First-principles data

Q: What does r2SCAN, of the electrons alone, at long wavelengths give for trigonal TbSiBO5 (P31)?
A: The refractive index is 1.794 and the birefringence is 0.023.